First-principles data

With LAK on r²SCAN geometries, we obtain for a Zn atom (neighbours O at 1.99, 2.02 and 2.04 Å; H at 1.58 Å; nearest metal Zn at 2.80 Å; 1.58 Å from the defect) at interstitial H (charge -1; as H on metal; nearest metals Zn at 1.6 Å, Zn at 1.8 Å, Ga at 3.2 Å, Ga at 3.4 Å and Zn at 3.5 Å) in amorphous Ga-Zn oxide (Ga:Zn = 1:2) (remark: such values missed their lab check; a learned potential made the glass; usually not the lowest form at this charge; includes a lasting rearrangement of the glass) a ⁶⁷Zn C_Q of 29.6 MHz and an electric-field-gradient (EFG) asymmetry η of 0.65.
With LAK on r²SCAN geometries, we obtain for a Zn atom (bonded to 4 O; 2.40 Å from the defect) at interstitial H (charge +1; as a hydroxyl; nearest metals Zn at 2.4 Å, Zn at 2.5 Å, Zn at 2.5 Å, In at 2.6 Å and In at 3.0 Å) in amorphous In-Ga-Zn oxide (In:Ga:Zn = 2:1:2) (remark: such values missed their lab check; a learned potential made the glass; includes a lasting rearrangement of the glass) a ⁶⁷Zn C_Q of 20.9 MHz.
Calculations on a substitutional O impurity at the S site paired with a substitutional Ti impurity at the Mo site in molybdenite (molybdenum(IV) sulfide) [P6_3/mmc] (2H polytype, at the measured lattice, charge -2, Cs symmetry, local vibrational mode: the 3rd highest of 3, mostly of atoms other than the defect's O, in a phonon gap) with PBEsol (remark: its lab check passed, but had no case like this) yield a harmonic vibrational frequency of 255 cm⁻¹.
With PBEsol, we obtain for substitutional Rh (Al site) at the 1/2⟨110⟩ dislocation of 60° character in aluminium (Al) [Fm-3m] (Burgers vector 1/2⟨110⟩, line along ⟨110⟩, glide plane (111), one defect per 8.5 Å of line) a distance between Rh and its closest neighboring atom in the bulk of 2.77 Å and a net charge on the rhodium atom from Löwdin population analysis, in the bulk of 0.32 e.